hexagonal RhSiTi (P-62m) | r2SCAN | bulk modulus 205 GPa
Eu2SiO4 (Pnma), 151Eu Mössbauer spectrum | r2SCAN | mean isomer shift against EuF3 -13.7 mm/s
monoclinic BiIn2SbTe4 (P2/m) | HSE06 | calculated band gap 0.00 eV
tetragonal Mg3NbRh4 (I4/mmm) | r2SCAN | absorption of a small sphere in water (400 to 700 nm) 14 μm²/μm³ | absorption of a small sphere in water (700 to 1350 nm) 4.5 μm²/μm³
La2Au3Al4Sb (P-4m2), 121Sb Mössbauer spectrum | r2SCAN | isomer shift against InSb (Sb) -0.31 mm/s | quadrupole coupling (Sb) 7.48 mm/s | field gradient Vzz (Sb) -17.1 ×10²¹ V/m² | field gradient's asymmetry (Sb) 0.00
monoclinic NiPd4Pt (P2/m) | r2SCAN | mean Bader basin volume (Pt) 16.8 Å³
triclinic Al2Sc13 (P-1) | r2SCAN | states at the Fermi level per eV per atom of its element (Sc 3d) 0.96 | states at the Fermi level per eV per atom of its element (Al 3p) 0.29
Ba3InS4Cl (I4/mcm) | r2SCAN+rVV10 | electrons per atom (filled shells, Ba 5p) 6.0 | band centre from the valence band top (filled shells, Ba 5p) -11.94 eV | electrons per atom (filled shells, In 5s) 0.9 | band centre from the valence band top (filled shells, In 5s) -6.21 eV | electrons per atom (filled shells, In 5p) 1.7 | electrons per atom (filled shells, S 3p) 5.2
monoclinic Li4NiO6Ti (C2) | HSE06 | calculated least direct gap 3.42 eV | calculated band gap with spin-orbit coupling 3.10 eV
cubic As3Rh (Im-3) | r2SCAN | interband ε2 (3 eV) 27 | interband ε2 (5 eV) 12
orthorhombic Br2Ce2OS (Pmc21) | r2SCAN+rVV10 | distance to the next valence band of its spin 0.00 eV
MgSn5Te6 (C2/m) | r2SCAN+rVV10 | elastic constant (C46) 18.5 GPa